First-principles data

Q: What does r2SCAN+rVV10 give for a (111) superlattice of perovskite BaTiO3 and CaTiO3 (1 and 1 cation planes in turn, stress-free, space group R3, pseudocubic axes a ≤ b ≤ c) (remark: not checked against measurements)?
A: The mean polar off-centring of titanium along the a axis is 0.103 Å, the mean Ti polar displacement along the b axis is 0.103 Å and the c component of the average Ti polar displacement is 0.103 Å.

Q: What does GGA-PBEsol give for (Nd, F) co-doped anatase TiO2 (1 Nd_Ti + 1 F_O in 16 f.u.) (lowest-energy configuration found, zero stress, space group P1, axes of the ideal anatase cell with a ≤ b) (remark: not checked against measurements; includes local shifts around the defects)?
A: The mean polar off-centring of titanium along the a axis is 0.007 Å, the mean Ti polar displacement along the b axis is 0.011 Å and the c component of the average Ti polar displacement is 0.023 Å.